MnPt5 (#65) | MACE-MPA-0 (machine-learned potential) (remark: without LO-TO splitting) | top zone-centre optical mode: 199 cm-1
TiSiC2 (#186), +1.2% shear strain between [0001] and [11-20] | DFT (PBEsol) (remark: without LO-TO splitting) | top zone-centre optical mode: 791 cm-1
CdBe2HgS4 (I-42m) | PET-OMat-S (machine-learned potential) (remark: without LO-TO splitting) | top zone-centre optical mode: 524 cm-1
MgCd3Zn2S6 (#156) | PET-OMAD-S+D3(BJ) (machine-learned potential) (remark: without LO-TO splitting) | top zone-centre optical mode: 403 cm-1